Calculated properties

compound	symmetry	case	functional	remark	result
intermetallic SrPd₂In	Pmma	ε_biax = -2% in the (001) plane	vdW-DF-cx	-	electronic DOS in a window of about ±0.2 eV centered on the Fermi energy 0.406 states/eV per atom
Ti3Co3GeSi2	P-6	-1.5% uniaxial strain along [0001]	WC	-	electronic DOS in a window of about ±0.2 eV centered on the Fermi energy 0.830 states/eV per atom
WTi2S6	P-6m2	-	r2SCAN	-	electronic DOS in a window of about ±0.2 eV centered on the Fermi energy 0.293 states/eV per atom
MoCu5	P-62m	on the lattice of MoPd5	r2SCAN	-	electronic DOS in a window of about ±0.2 eV centered on the Fermi energy 0.644 states/eV per atom; Hill shear modulus 29.02 GPa; modulus of elasticity (Hill average) 73.34 GPa; single-crystal elastic constant C11 84.42 GPa; single-crystal elastic constant C12 37.44 GPa; single-crystal elastic constant C13 24.50 GPa
CaMnIrGe2	I-4m2	-	r2SCAN	-	electronic DOS in a window of about ±0.2 eV centered on the Fermi energy 0.358 states/eV per atom; spin polarisation near the Fermi level 13.42 %; highest spin moment of any atom 3.334 Bohr magnetons; orbital magnetic moment of the most magnetic element 0.044 Bohr magnetons
intermetallic ZnTiGa₂	P4/mmm	in the unit cell of MgTiGa₂	WC	-	electronic DOS in a window of about ±0.2 eV centered on the Fermi energy 0.336 states/eV per atom; Fermi velocity averaged over the Fermi surface 6.187 10⁵ m/s; Hill shear modulus 52.67 GPa; modulus of elasticity (Hill average) 127.4 GPa; single-crystal elastic constant C11 136.9 GPa; single-crystal elastic constant C12 28.37 GPa
intermetallic TaPt₃	Pm3̄m	ε_biax = -2% in the (110) plane	TM	-	electronic DOS in a window of about ±0.2 eV centered on the Fermi energy 1.102 states/eV per atom; Fermi velocity averaged over the Fermi surface 2.620 10⁵ m/s; total energy per atom referenced to zero strain 12.11 meV per atom; avg. in-plane stress (+ = tension) -5.796 GPa
hafnium zirconium tantalum selenide HfZrTaSe₆	P3m1	+1% (0001) biaxial strain, out-of-plane dimension fixed	OFR2	-	electronic DOS in a window of about ±0.2 eV centered on the Fermi energy 0.327 states/eV per atom
TiZnCd2	P4/mmm	-	HSE03	doubtful: a missing or small moment may come from starting with too little spin, or none	electronic DOS in a window of about ±0.2 eV centered on the Fermi energy 0.783 states/eV per atom; Fermi velocity averaged over the Fermi surface 3.808 10⁵ m/s
intermetallic NiPtBi₃	P2₁/m	4 GPa	r2SCAN+rVV10	-	electronic DOS in a window of about ±0.2 eV centered on the Fermi energy 0.441 states/eV per atom
intermetallic ZrTiZnGa	I4̄m2	-	AM05	-	electronic DOS in a window of about ±0.2 eV centered on the Fermi energy 0.820 states/eV per atom; Fermi velocity averaged over the Fermi surface 3.096 10⁵ m/s
intermetallic AgPtCu₂	P2/c	-	PBEsol	-	electronic DOS in a window of about ±0.2 eV centered on the Fermi energy 0.375 states/eV per atom
intermetallic MgTiPd₄	Cmmm	in the unit cell of MgTiAu₄	LDA	-	electronic DOS in a window of about ±0.2 eV centered on the Fermi energy 0.716 states/eV per atom
intermetallic TaW₄Cr₄	I4/mmm	3 GPa	r2SCAN	-	electronic DOS in a window of about ±0.2 eV centered on the Fermi energy 0.493 states/eV per atom
Y3Ni2Ag3	P-62m	+2% biaxial strain in the (0001) plane	PBEsol	doubtful: the average over energy may be far from the value at the Fermi level itself, and can even change the other way	electronic DOS in a window of about ±0.2 eV centered on the Fermi energy 0.736 states/eV per atom
MnNF	Pmn2₁	-	PBEsol	doubtful: it relaxed to a cell whose proportions differ from the given one's by over 8%	electronic DOS in a window of about ±0.2 eV centered on the Fermi energy 0.533 states/eV per atom; highest spin moment of any atom 1.678 Bohr magnetons